Calculated properties

r2SCAN on HSE06 geometries gives Cu on the B site in c-BN (charge -1, spin 1/2, about Cs symmetry, nucleus: N with 3 B at 1.49 to 1.51 Å and 1 Cu at 1.81 Å, 1.81 Å from the atom with the most spin) (remark: in a test radical the isotropic part was over 25% off the all-electron value) a ¹⁴N Fermi contact hyperfine constant of 8.95 MHz and a nitrogen-14 anisotropic hyperfine parameter (A∥ − a)/2 of 6.50 MHz. PBEsol on HSE06 geometries predicts that the (B(Al)–Li(Al)) defect complex in aluminum nitride (charge 0, spin 1, about C1 symmetry, nucleus: N with 1 B at 1.61 Å, 2 Al at 1.96 to 1.98 Å and 1 Li at 2.33 Å, with the most spin) has a ¹⁴N Fermi contact hyperfine constant of 8.93 MHz, a nitrogen-14 anisotropic hyperfine parameter (A∥ − a)/2 of 14.7 MHz, a ¹⁴N nuclear quadrupole coupling constant of 3.75 MHz and a site spin magnetisation (Voronoi-cell integration) of 0.633 electrons. PBEsol on HSE06 geometries gives the (Cd(Ga)–In(Ga)) defect complex in gallium nitride (charge +1, spin 1, about C1 symmetry, nucleus: N with 3 Ga at 1.94 to 1.96 Å and 1 Cd at 2.19 Å, with the most spin) a ¹⁴N Fermi contact hyperfine constant of 3.34 MHz, a nitrogen-14 anisotropic hyperfine parameter (A∥ − a)/2 of 4.36 MHz, a ¹⁴N nuclear quadrupole coupling constant of 0.63 MHz and a site spin magnetisation (Voronoi-cell integration) of 0.227 electrons.